Formula & Symmetry & System & Theory & Calculated energy gap [eV] \\
\hline
GeO₈Si₃ & C2, monoclinic & -2% biaxial strain in the (100) plane & PBEsol & 4.93 \\